DFT results

Compound & Case & Functional & Remark & Result \\
\hline
F diffusion along the Σ13 symmetric tilt grain boundary of bcc W with boundary plane (431) and tilt axis [-111] & - & RPBE & the same calculation in r2SCAN missed its lab check & migration barrier of the interstitial F (along [-111]) 0.59 eV; migration barrier of the interstitial F (along [2-57]) 2.12 eV \\
amorphous ternary oxide containing indium and gallium in a mole ratio of 2 to 1 & In atom (bonded to 6 O; 3.45 Å from the defect) at an O vacancy (charge 0; the missing O was bonded to 3 In; nearest metals In at 1.6 Å, In at 1.9 Å, In at 2.3 Å, In at 3.3 Å and In at 3.5 Å) & r2SCAN & such values missed their lab check, which had only other elements; a learned potential made the glass & quadrupole coupling C_Q of ¹¹⁵In 200 MHz; field-gradient asymmetry η 0.87 \\
amorphous ternary oxide containing gallium and zinc in a mole ratio of 2 to 1 & Ga atom (bonded to 5 O; to 4 O without the defect; 3.00 Å from the defect) at an O vacancy holding two H (charge 0; as two H on metals; the missing O was bonded to 2 Ga and 1 Zn; nearest metals Ga at 1.7 Å, Zn at 1.8 Å, Ga at 2.1 Å, Ga at 3.0 Å and Ga at 3.3 Å) & HSE06 on r2SCAN geometries & such values missed their lab check; a learned potential made the glass & quadrupole coupling C_Q of ⁷¹Ga -12.3 MHz \\
InP & P_{In}–P_{In}, charge -1, spin 1/2, about C1 symmetry, nucleus: P with 3 In at 2.54 to 2.56 Å and 1 P at 2.70 Å, 2.7 Å from the atom with the most spin & HSE06 & this charge is never the stable one; the isotropic part lacks core polarization & isotropic ³¹P hyperfine coupling a 1122 MHz; axial ³¹P hyperfine coupling b (A∥ = a + 2b) 35.8 MHz \\
decomposition of Zr(CH₂)(CH₃)* to Zr(CH₃)* + CH₂* on D0₂₃-structured (I4/mmm) ZrAl₃(110) with Al termination & - & rev-vdW-DF2 & this method missed its lab check; the saddle has no imaginary mode on a rigid slab & activation barrier from the adsorbed reactant 0.89 eV \\
hydroxylated m-HfO₂(-111) slab with 2.3 singly coordinated and 2.3 bridge-bonded OH groups per nm² of surface & Si atom (in C5H12CuSi; bonded to 4 C) of the adsorbed product of the step O-H* + Cu(hfac)(vtms) → O-Cu(vtms)* + Hhfac (vtms = vinyltrimethylsilane), at a coverage of 0.76/nm² & HSE06 ΔSCF on r2SCAN+rVV10 geometries & not checked against measurements; the product may have lower forms & core-level Si 2p3/2 binding-energy shift (relative to Si bonded to 4 C in gaseous Cu(hfac)(vtms)) -0.56 eV \\
amorphous In-Ga oxide (In:Ga = 1:5) & Ga atom (bonded to 5 O; to 4 O without the defect; 3.47 Å from the defect) at interstitial H (charge -1; as a hydroxyl; nearest metals Ga at 2.3 Å, Ga at 2.5 Å, Ga at 2.6 Å, Ga at 2.7 Å and Ga at 2.9 Å) & r2SCAN & such values missed their lab check; a learned potential made the glass; metals trap two of the electrons, and in HSE06 such forms are almost never as stable as charge +1; includes a lasting rearrangement of the glass & quadrupole coupling C_Q of ⁷¹Ga -3.7 MHz; field-gradient asymmetry η 0.54 \\
SiH₂I adsorbed on the Ni/Si-terminated (111) surface of NiSi at an acetylacetonate precoverage of 1.9 nm⁻² & 1.54 nm² cell, acac: acetylacetonate & RPBE//rev-vdW-DF2 & the same calculation in rev-vdW-DF2 missed its lab check on clean surfaces; the clean surface's cell may differ in width & change in adsorption energy from the clean surface (positive if weaker) 0.48 eV \\
GeH₂(GeH₃)-H + H₂O₂ + NH₃ in water, oxidation at the Ge-H bond (cluster model of germanium) & 1 mol dm⁻³ preassociated etchant, 3 further water molecules treated explicitly, oxidation in one elementary step & ωB97M-V/C-PCM//B3LYP-D4 & this method missed its lab check; probably too high, as this functional overestimates saddles with a long O-O bond & Gibbs energy of the transition state relative to the separated reactants (Ge-O forms, H-O forms, Ge-H breaks, O-O breaks and H transfer, 25 °C) 179.0 kJ/mol \\
solid Cr(C10H12O2)(CO)3 (C10H12O2 has SMILES CC1(c2ccccc2)OCCO1) & molecular crystal, space group P-1, 2 formula units per primitive cell & r2SCAN+rVV10//rev-vdW-DF2 & the same calculation in rev-vdW-DF2 missed its lab check on differences between like compounds; melting and decomposition are ignored & log10 of the vapor pressure in Pa (25 °C) -4.5; log10 of the vapor pressure in Pa (75 °C) -1.4; log10 of the vapor pressure in Pa (125 °C) 0.9; log10 of the vapor pressure in Pa (175 °C) 2.7; sublimation temperature at a vapor pressure of 1 Torr 430 K \\
a-In–Ga–Zn–O with cation ratio In:Ga:Zn = 5:1:3 & O atom (bonded to 1 In and 2 Ga; 2.80 Å from the defect) at interstitial H (charge +1; as a hydroxyl; nearest metals Ga at 2.3 Å, In at 2.5 Å, Ga at 2.8 Å, In at 2.9 Å and Zn at 3.0 Å) & HSE06 on r2SCAN geometries & such values missed their lab check; a learned potential made the glass; includes a lasting rearrangement of the glass & quadrupole coupling C_Q of ¹⁷O 4.51 MHz \\
a-WO₃ & reaction W-O + HCl → W-Cl + H-O of one molecule with one W-O bond, single typical site: bond length 1.81 Å, W under attack with 4 O neighbors, departing O with 2 W neighbors and a bond angle of 124° & rev-vdW-DF2 on r2SCAN+rVV10 geometries & the same calculation in r2SCAN+rVV10 missed its lab check on reaction energies; a learned potential made the glass; its cells are open ones, with large voids; the search is unsure in glasses with a metal; the attacked bond doesn't fully break & reaction energy (from the free gas and the empty glass, negative if favourable) -0.01 eV \\
SiO₂(101) (α-cristobalite, single SiOH: 4.9 nm⁻²) & O atom (in C6H15O6Si; bonded to C and O) of the adsorbed product of the step O-Si(OEt)3* + O3 → O-Si(OEt)2(OCHMe-OOOH)* (earlier: Si(OEt)4 binds at O-H and loses OEt as EtOH), at a coverage of 0.61/nm² & PBEsol ΔSCF on r2SCAN+rVV10 geometries & its lab check passed, but had no case like this; the product may have lower forms & core-level O 1s binding energy (from the vacuum level of the adsorbate-free surface, calibrated to one measured line) 539.48 eV; core-level O 1s binding-energy shift (relative to the substrate's own line) 1.54 eV \\
a-In–Ga–Zn–O with cation ratio In:Ga:Zn = 2:1:1 & O atom (bonded to 2 Ga and 2 Zn; to 1 In and 2 Ga without the defect; 2.35 Å from the defect) at interstitial H (charge -1; as H on metal; nearest metals In at 1.8 Å, Ga at 1.9 Å, Ga at 2.7 Å, Ga at 3.2 Å and In at 3.2 Å) & r2SCAN & such values missed their lab check; a learned potential made the glass; the structure isn't a minimum in HSE06; usually not the lowest form at this charge; includes a lasting rearrangement of the glass & quadrupole coupling C_Q of ¹⁷O -2.10 MHz; field-gradient asymmetry η 0.34 \\
amorphous ternary oxide containing gallium and zinc in a mole ratio of 5 to 1 & O atom (neighbours Ga at 1.80 Å (which has 4 O), Ga at 1.81 Å (4 O); 3.35 Å from the defect) at an O vacancy (charge 0; the missing O was bonded to 3 Ga; nearest metals Ga at 1.5 Å, Ga at 1.7 Å, Ga at 2.4 Å, Ga at 3.1 Å and Ga at 3.4 Å) & r2SCAN & such values missed their lab check; a learned potential made the glass & quadrupole coupling C_Q of ¹⁷O -4.64 MHz; field-gradient asymmetry η 0.58 \\
amorphous ternary oxide containing gallium and zinc in a mole ratio of 1 to 1 & Zn atom (bonded to 4 O at 1.91 to 1.98 Å), quenched, defect-free, sample ID 8 & r2SCAN with semicore states & such values missed their lab check; a learned potential made the glass & quadrupole coupling C_Q of ⁶⁷Zn 13.4 MHz \\
monoclinic Ga₂O₃ & V_{O}–Li_{Ga}, charge +1, spin 1/2, on the Ga site with 4 O at a mean 1.84 Å and the O site with 3 Ga at a mean 1.91 Å, about C1 symmetry, nucleus: Ga with 6 O at 1.92 to 2.07 Å, 2.03 Å from the atom with the most spin & DD-PBE0 on HSE06 geometries & the isotropic part lacks core polarization & isotropic ⁶⁹Ga hyperfine coupling a -49.6 MHz; axial ⁶⁹Ga hyperfine coupling b (A∥ = a + 2b) -0.42 MHz \\
Hf₀.₅Zr₀.₅O₂ (orthorhombic, (100) orientation) on SiO₂ (amorphous) & O vacancy with added H (charge 0; spin moment 1 μB; 0.7 Å into the orthorhombic Hf0.5Zr0.5O2 from the interface; nearest its centre are H at 0.0 Å, Hf at 2.0 Å and Zr at 2.0 Å) in a stack & PBEsol on HSE06 geometries & atoms' shifts narrowly missed their lab check; one small model of the interface; the alloy is an ordered stand-in & initial-state O 1s binding-energy shift caused by the defect (one atom 2.9 Å from the defect's centre, the lower in value of 2 sorts there) 0.01 eV; initial-state O 1s binding-energy shift caused by the defect (one atom 2.9 Å from the defect's centre, the higher in value of 2 sorts there) 0.07 eV; initial-state Si 2p binding-energy shift caused by the defect (one atom 3.0 Å from the defect's centre, the lower in value of 2 sorts there) 0.07 eV; initial-state Si 2p binding-energy shift caused by the defect (one atom 3.0 Å from the defect's centre, the higher in value of 2 sorts there) 0.15 eV; initial-state O 1s binding-energy shift caused by the defect (mean over 2 atoms 3.1 Å from the defect's centre, the lower in value of 2 sorts there) 0.12 eV; initial-state O 1s binding-energy shift caused by the defect (one atom 3.1 Å from the defect's centre, the higher in value of 2 sorts there) 0.20 eV \\
a single Al adatom at an A step (with a square microfacet), with In in every second site of its edge, of Al(111) & - & transition-state theory on PBEsol with r2SCAN+rVV10's prefactor & the same calculation in r2SCAN+rVV10 missed its lab check on barriers; the adatom is metastable, as it's lower once it enters or rearranges the surface; the added element's arrangement is assumed; the prefactor is assumed, and may be tenfold off; only a scale, as the barrier is under 3 kT & rate per path of descending the step by exchange (25 °C) 1.8e+11 s⁻¹; rate per path of descending the step by exchange (100 °C) 3.2e+11 s⁻¹; rate per path of descending the step by exchange (250 °C) 6.4e+11 s⁻¹; rate per path of descending the step by exchange (400 °C) 9.4e+11 s⁻¹ \\
Al(C₂H₅)₂I* dissociating to Al(C₂H₅)I* + C₂H₅* on Al/Cu-terminated θ-CuAl₂ (101) & - & RPBE//rev-vdW-DF2 & this method puts whole depositions too far uphill; a bond is so stretched that an adsorbate may be little more than its pieces & reaction energy (each species adsorbed separately) -0.01 eV \\
monolayer In₂Se₂Te in the α-In₂Se₃ structure with atomic sequence Se–In–Te–In–Se from bottom to top & relaxed from a polar start, tetrahedral metal below and octahedral metal above & HSE06 on r2SCAN+rVV10 geometries & not checked against measurements; another form is lower than the polar one & valence band maximum relative to the vacuum above (at Γ) -6.082 eV; conduction band minimum relative to the vacuum above (at Γ) -5.484 eV \\
reactant complex of the gas-phase oxidative addition Rh(Me-amd)(CO)₂ + SiH₂Cl₂ → RhH(Me-amd)(SiHCl₂)(CO)₂ & singlet; Me-amd: N,N'-dimethylacetamidinate & r2SCAN-D4//ωB97X-D3(BJ) & not checked against measurements & enthalpy at 298 K relative to the separated reactants -22.8 kJ/mol \\
Mo(PhMe)2 adsorbed on Mo(110) precovered with 9.1 O per nm² & slab area 1.75 × 10⁻¹⁴ cm² per cell & optB88-vdW//rev-vdW-DF2 & the same calculation in rev-vdW-DF2 missed its lab check on clean surfaces; includes a transfer of charge that depends on the cell, and is probably overstated & adsorption energy (negative if bound) -1.90 eV \\
bare MgO(100) slab & etch step SF4(g) → F (on 1 Mg) + SF3 (on 2 Mg and 1 O), with the surface's Mg-O parted (SF4 breaking its S-F bond), simulation box with 1.41 nm² in-plane area & rev-vdW-DF2//r2SCAN+rVV10 & not checked against measurements; the adsorbed state is a chemically bound adduct; the path starts from an adduct & adsorption energy before reaction (negative if bound) -1.29 eV \\